{"formula": "monoclinic gallium oxide", "case": "oxygen vacancy next to a carbon-on-oxygen substitution (VO–CO), first O site 3-coordinate by Ga, mean 1.91 Å, second O site 4-coordinate by Ga, mean 2.01 Å, spin-only moments 1 μB (charge +1) and 0 μB (charge 0), charge 0 in a higher-lying local minimum", "xc": "DD-r2SCAN", "remark": "one charge is never the lowest (negative U); the host also self-traps holes; such values missed their lab check", "vertical emission energy if radiative (hole capture at charge 0) [eV]": 3.23}
{"formula": "monoclinic hafnium oxide", "sg": "P2₁/c, monoclinic", "case": "nitrogen interstitial next to a titanium-on-hafnium substitution (Nᵢ–Ti_{Hf}), total spin moment of 1 μB in the 0 charge state and 0 μB in the -1 charge state", "xc": "DD-r2SCAN", "remark": "one charge is never the lowest (negative U); the host also self-traps holes; such values missed their lab check", "vertical emission energy if radiative (hole capture at charge -1) [eV]": 1.49, "vertical photoionization energy (hole release from charge 0) [eV]": 4.62}
{"formula": "baddeleyite (zirconia)", "case": "carbon interstitial (Cᵢ), total magnetization (μB): 0 for q = 0, 1 for q = -1, metastable minimum for q = 0", "xc": "DD-r2SCAN", "remark": "one charge is never the lowest (negative U); a lower electronic state was found; the host also self-traps holes; such values missed their lab check", "vertical emission energy if radiative (hole capture at charge -1) [eV]": 2.47, "vertical photoionization energy (hole release from charge 0) [eV]": 5.45}
{"formula": "rutile tin dioxide", "case": "carbon-on-oxygen substitution (CO), total spin moment of 0 μB in the 0 charge state and 1 μB in the -1 charge state", "xc": "HISS", "remark": "one charge is never the lowest (negative U); a lower electronic state was found; such values missed their lab check", "vertical emission energy if radiative (electron capture at charge 0) [eV]": 0.38, "vertical photoionization energy (electron release from charge -1) [eV]": 2.19, "vertical emission energy if radiative (hole capture at charge -1) [eV]": 1.86, "vertical photoionization energy (hole release from charge 0) [eV]": 3.67}
{"formula": "3C-silicon carbide", "sg": "F4̄3m, cubic", "case": "gold-on-silicon substitution (AuSi), total spin moment of 2 μB in the +1 charge state and 3 μB in the 0 charge state", "xc": "r²SCAN", "remark": "such energies were too low in their lab check", "vertical emission energy if radiative (electron capture at charge +1) [eV]": 1.18, "vertical photoionization energy (electron release from charge 0) [eV]": 1.56, "vertical emission energy if radiative (hole capture at charge 0) [eV]": 0.16, "vertical photoionization energy (hole release from charge +1) [eV]": 0.54}
{"formula": "gallium phosphide", "case": "gallium vacancy (VGa), total spin moment of 1 μB in the -2 charge state and 0 μB in the -3 charge state", "xc": "DD-r2SCAN", "remark": "such values missed their lab check", "vertical emission energy if radiative (electron capture at charge -2) [eV]": 0.87, "vertical photoionization energy (electron release from charge -3) [eV]": 1.38, "vertical emission energy if radiative (hole capture at charge -3) [eV]": 0.98, "vertical photoionization energy (hole release from charge -2) [eV]": 1.49}
{"formula": "monoclinic IGZO", "sg": "P2/m, monoclinic", "case": "gallium vacancy next to a hafnium-on-indium substitution (VGa–HfIn), cation-ordered structure, In site coordinated by 6 O, average distance 2.19 Å, total magnetic moment 2 μB for q = 0 and 1 μB for q = -1", "xc": "HISS", "remark": "one charge is never the lowest (negative U); such values missed their lab check", "vertical emission energy if radiative (electron capture at charge 0) [eV]": 0.96, "vertical photoionization energy (electron release from charge -1) [eV]": 3.58, "vertical emission energy if radiative (hole capture at charge -1) [eV]": 0.46, "vertical photoionization energy (hole release from charge 0) [eV]": 3.08}
{"formula": "ordered Hf₀.₅Zr₀.₅O₂", "sg": "Pc, monoclinic", "case": "nitrogen interstitial (Nᵢ), total magnetization (μB): 1 for q = +2, 0 for q = +1, metastable minimum for q = +1", "xc": "HSE06", "remark": "such energies were too low in their lab check", "vertical emission energy if radiative (electron capture at charge +2) [eV]": 2.29, "vertical photoionization energy (electron release from charge +1) [eV]": 5.53}